Calculated properties

With r2SCAN + transition-state theory, we obtain for interstitial H in amorphous In-Ga-Zn oxide (In:Ga:Zn = 1:4:1) (mean over samples) (remark: a learned potential made the glass; the activation energy is too high, to judge by measurements) a log10 D_eff [cm²/s] (T = 100 °C, EF = CBM, trapping at q = -1) of -19.3 and a log10 D_eff [cm²/s] (T = 200 °C, EF = CBM, trapping at q = -1) of -15.5. Calculations on H interstitial in amorphous Ga-Zn-O (Ga:Zn = 1:5) (average of all samples) with HSE06 (relaxed in HSE06) + transition-state theory with r2SCAN prefactors (remark: a learned potential made the glass; the activation energy is too high, to judge by measurements) yield a log10 D_eff [cm²/s] (T = 100 °C, EF = CBM, trapping at q = -1) of -18.4. Calculations on interstitial H in amorphous Ga-Zn oxide (Ga:Zn = 1:1) (mean over samples) with HISS + transition-state theory with r2SCAN prefactors (remark: a learned potential made the glass; the activation energy is too high, to judge by measurements) yield a log10 of the defect diffusion coefficient in cm²/s for charge state +1 at 100 °C of -18.5, a log10 of the defect diffusion coefficient in cm²/s for charge state +1 at 200 °C of -14.9 and a log10 of the defect diffusion coefficient in cm²/s for charge state +1 at 300 °C of -12.5. With DD-PBE0 + transition-state theory with r2SCAN prefactors, we obtain for H interstitial in amorphous In-Ga-O (In:Ga = 1:5) (180-atom supercell, sample 4) (remark: a learned potential made the glass; the activation energy is too high, to judge by measurements) a log10 D_eff [cm²/s] (T = 100 °C, EF = CBM, trapping at q = -1) of -26.7 and a log10 D_eff [cm²/s] (T = 200 °C, EF = CBM, trapping at q = -1) of -21.3. Calculations on H interstitial in amorphous Ga-Zn-O (Ga:Zn = 2:1) (168-atom supercell, sample 1) with HSE06 (relaxed in HSE06) + transition-state theory with r2SCAN prefactors (remark: a learned potential made the glass; the activation energy is too high, to judge by measurements) yield a log10 D_eff [cm²/s] (T = 100 °C, EF = CBM, trapping at q = -1) of -16.3 and a log10 D_eff [cm²/s] (T = 200 °C, EF = CBM, trapping at q = -1) of -13.0. Calculations on V_O in a-InGaZnO4 (cooling rate 3 K/ps) (168-atom supercell, sample 1) with HISS + transition-state theory with r2SCAN prefactors (remark: a learned potential made the glass; not checked against measurements) yield a log10 D_eff [cm²/s] (T = 100 °C, EF = CBM, trapping at q = 0) of -22.6, a log10 D_eff [cm²/s] (T = 200 °C, EF = CBM, trapping at q = 0) of -17.9, a log10 D_eff [cm²/s] (T = 300 °C, EF = CBM, trapping at q = 0) of -14.9 and a log10 D_eff [cm²/s] (T = 400 °C, EF = CBM, trapping at q = 0) of -12.9. Calculations on H interstitial defect in amorphous SnO2 (156-atom supercell, sample 5) with DD-PBE0 + transition-state theory with r2SCAN prefactors (remark: a learned potential made the glass; the activation energy is too high, to judge by measurements on In-Ga-Zn oxides) yield a log10 of the defect diffusion coefficient in cm²/s for charge state +1 at 100 °C of -16.1, a log10 of the defect diffusion coefficient in cm²/s for charge state +1 at 200 °C of -13.0, a log10 of the defect diffusion coefficient in cm²/s for charge state +1 at 300 °C of -11.0 and a log10 of the defect diffusion coefficient in cm²/s for charge state +1 at 400 °C of -9.6. With HSE06 (relaxed in HSE06) + transition-state theory with r2SCAN prefactors, we obtain for hydrogen interstitial defect in amorphous In-Ga-Zn oxide of metal composition In:Ga:Zn = 1:2:1 (171-atom supercell, sample 3) (remark: a learned potential made the glass; the activation energy is too high, to judge by measurements) a log10 of the defect diffusion coefficient in cm²/s for charge state +1 at 100 °C of -17.7, a log10 of the defect diffusion coefficient in cm²/s for charge state +1 at 200 °C of -14.1 and a log10 of the defect diffusion coefficient in cm²/s for charge state +1 at 300 °C of -11.8. With HSE06 + transition-state theory with r2SCAN prefactors, we obtain for hydrogen interstitial defect in amorphous In-Al-Zn oxide of metal composition In:Al:Zn = 3:1:2 (average of all samples) (remark: a learned potential made the glass; the activation energy is too high, to judge by measurements on In-Ga-Zn oxides) a log10 of the defect diffusion coefficient in cm²/s for charge state +1 at 100 °C of -18.5, a log10 of the defect diffusion coefficient in cm²/s for charge state +1 at 200 °C of -14.9, a log10 of the defect diffusion coefficient in cm²/s for charge state +1 at 300 °C of -12.6 and a log10 of the defect diffusion coefficient in cm²/s for charge state +1 at 400 °C of -10.9. Calculations on H interstitial in amorphous In-W-O (In:W = 14:1) (average of all samples) with HISS + transition-state theory with r2SCAN prefactors (remark: a learned potential made the glass; the activation energy is too high, to judge by measurements on In-Ga-Zn oxides) yield a log10 D_eff [cm²/s] (T = 100 °C, EF = CBM, trapping at q = -1) of -19.6, a log10 D_eff [cm²/s] (T = 200 °C, EF = CBM, trapping at q = -1) of -15.8, a log10 D_eff [cm²/s] (T = 300 °C, EF = CBM, trapping at q = -1) of -13.3 and a log10 D_eff [cm²/s] (T = 400 °C, EF = CBM, trapping at q = -1) of -11.5. With HSE06 + transition-state theory with r2SCAN prefactors, we obtain for amorphous In2O3 with an O vacancy (180-atom supercell, sample 2) (remark: a learned potential made the glass; not checked against measurements; corrected for the glass's own relaxation) a log10 of the defect diffusion coefficient in cm²/s for charge state +2 at 100 °C of -18.5, a log10 of the defect diffusion coefficient in cm²/s for charge state +2 at 200 °C of -14.7, a log10 of the defect diffusion coefficient in cm²/s for charge state +2 at 300 °C of -12.2 and a log10 of the defect diffusion coefficient in cm²/s for charge state +2 at 400 °C of -10.5. With r2SCAN + transition-state theory, we obtain for O-vacancy defect in a-In-Ga-Zn-O of metal composition In:Ga:Zn = 1:3:2 (atomic) (168-atom supercell, sample 1) (remark: a learned potential made the glass; not checked against measurements; corrected for the glass's own relaxation) a log10 of the defect diffusion coefficient in cm²/s for charge state +2 at 100 °C of -20.4, a log10 of the defect diffusion coefficient in cm²/s for charge state +2 at 200 °C of -16.4 and a log10 of the defect diffusion coefficient in cm²/s for charge state +2 at 300 °C of -13.9.